{"formula": "BiGaO2(CO3)", "sg": "P21/c", "xc": "r2SCAN+rVV10", "formation energy [eV/atom]": -1.68}
{"formula": "MnCo3Ga4", "sg": "I4/mmm, #139", "xc": "DFT-r2SCAN", "formation energy [eV/atom]": -0.12}
{"formula": "RuAu3P3", "sg": "P21/c, #14", "xc": "r2SCAN+rVV10", "formation energy [eV/atom]": -0.27}
{"formula": "WB2", "sg": "Cmcm, #63", "xc": "DFT-PBEsol", "formation energy [eV/atom]": -0.07}